Hf5C4N in Immm by r²SCAN => ΔEf -1.32 eV/atom
Al2O3 in No. 33 by Boltzmann equation in the hybrid HSE06 => relative coherence contribution to the lattice thermal conductivity at 300 K (BTE, HSE06) 13.25 %, ratio of maximum to minimum directional lattice thermal conductivity at 300 K from the Boltzmann transport equation with HSE06 1.34, smallest principal value of the HSE06 BTE lattice thermal conductivity tensor at 300 K 7.59 W/(m K), phonon ⟨Γ/ω⟩ at 300 K (HSE06, BTE) 1.26 %, average lattice thermal conductivity at 300 K (HSE06) 8.54 W/(m K) [expt.: Al2O3 (phase not stated): thermal conductivity 0.3 W/(cm K) (300 K)]
LaAu2Al3 in No. 191, (21-31) surface by r²SCAN => surface energy γ 1.20 J m-2
CoAs2O6 in No. 162 by HSE06, on the structure from r2SCAN+U => electronic dielectric constant 3.80
Bi3AlS6 in No. 11 by HSE => calculated direct gap Eg^dir 1.95 eV
antiperovskite La3InO in Pm-3m by r²SCAN => density 6.91 g/cm^3, energy above the convex hull of competing phases -64 meV/atom, cohesive energy 5.00 eV/atom, electronic density of states at the Fermi level N(EF) 0.53 per eV per atom
Cd6SbO8 in Fm-3m by r2SCAN, with independent particles => k (film, λ = 365 nm) 0.07, real part of the film's complex refractive index at 365 nm 2.11
Sc6Co2Ru in Immm by r²SCAN (remark: the magnetic order is undecided) => magnetic moment 0.01 μB/atom
Ag3Au2Sn in No. 70 by r²SCAN => bulk modulus B 108 GPa
CuHgMn2O6 in No. 2 by r2SCAN+U => ΔEf -1.33 eV/atom
CuV6O15 in No. 1 by r2SCAN+U => ΔEf -2.20 eV/atom
Y4PtAl3 in No. 25 by r²SCAN (remark: the magnetic order is undecided) => largest atom-resolved magnetic moment 0.07 Bohr magnetons, saturation magnetic polarisation Js 0.02 T, abs(P(EF)) 3 %
CuAlSnSe4 in No. 82 by r2SCAN+rVV10 => cell volume per atom 24.6 Å³/atom
Ag2BeSiSe4 in No. 82 by HSE06, with r2SCAN's spin-orbit correction => calculated bandgap of the photodiode absorber 2.40 eV
ordered In0.25Al0.75Te in No. 8 by HSEsol, of the electrons alone, at long wavelengths => birefringence 0.195, n 2.759
Ta6IrAu in No. 200 by r²SCAN => cell volume per atom 17.3 Å³/atom
orthorhombic ZnGeN2 by an optimally tuned hybrid with spin-orbit coupling => calculated bandgap 3.58 eV [expt.: band gap 3.3 eV (approximate value)]
Co3Sn2S2 in No. 166 by r²SCAN => G-modulus 63 GPa, Young's modulus E 158 GPa
ordered CuIn0.5Ga0.5Se0.5S1.5 in No. 1 by HSE => calculated direct gap Eg^dir 1.50 eV
Ca2InPN4 in P21, (102) surface by r²SCAN => surface energy γ 0.91 J m-2
MgBeSi2As4 in No. 82 by r²SCAN => lattice thermal conductivity along the a axis at 300 K from the Boltzmann transport equation with r2SCAN 30.67 W/(m K), b-axis κl at T = 300 K obtained by solving the BTE with the r²SCAN functional 30.67 W/(m K), r2SCAN BTE lattice thermal conductivity along c at 300 K 30.51 W/(m K), thermal-conductivity-weighted median phonon mean free path at 300 K from r2SCAN BTE calculations 202.2 nm, isotopically pure average lattice thermal conductivity at 300 K (r2SCAN, BTE) 30.92 W/(m K), four-phonon scattering fraction for heat-carrying modes at 300 K from the Boltzmann transport equation with r2SCAN 9.8 %
SrCaZn in No. 129, (104) surface by r²SCAN => surface energy γ 0.56 J m-2
MgHgSn2As4 in I-4, (100) surface by r2SCAN+rVV10 (remark: perhaps lowered by a distortion) => surface energy γ 0.68 J m-2
Mg2VO4 in No. 139 by r²SCAN => calculated bandgap 0.54 eV
Sr2Pd2Cd in No. 71 by r²SCAN => cell volume per atom 25.5 Å³/atom
ordered Sn0.75Ge0.25O2 in No. 71 by HSE => calculated bandgap 2.95 eV
ordered Mg0.25Zn0.75O in No. 215, temperature: 300, mass of: Mg, mass: 176.0 by Boltzmann equation in the hybrid HSE06, with Mg's mass set to 176 => direction-averaged lattice thermal conductivity κ_lat at 300 K from the HSE06 phonon BTE with one element's atomic mass altered 32.31 W/(m K), κL along the highest-κL direction with one element's mass modified (BTE, HSE06, 300 K) 32.31 W/(m K), HSE06 Boltzmann-transport lattice thermal conductivity κl along the poorest-conducting direction at 300 K after mass substitution on one element 32.31 W/(m K), ratio of maximum to minimum directional lattice thermal conductivity at 300 K from the Boltzmann transport equation with HSE06 and a modified atomic mass for one element 1.00, mean lattice thermal conductivity κl at 300 K from HSE06 Boltzmann transport, with all elements monoisotopic and one assigned a different mass 37.99 W/(m K), average fractional linewidth Γ/ω at T = 300 K from the HSE06 phonon BTE with a fictitious mass for one atomic species 0.68 %
CaLaFeSbO6 in No. 4 by r2SCAN+U => bulk modulus B 148 GPa
Y2NiGaGe5 in Amm2 by anisotropic Eliashberg theory in r2SCAN => anisotropic Eliashberg Tc with the r2SCAN functional (incl. SOC correction, if any) 2.7 K
Zn4CoO5 in No. 156 by r2SCAN+U => G-modulus 40 GPa, Young's modulus E 111 GPa
CdGe2O5 in No. 2 by DD-RSH-CAM with spin-orbit coupling => calculated bandgap 5.07 eV
Tl2WO4 in No. 5 by r2SCAN+rVV10 => ΔEf -1.76 eV/atom [expt.: Tl2WO4 (phase not stated): formation enthalpy -1159 kJ/mol (298 K)]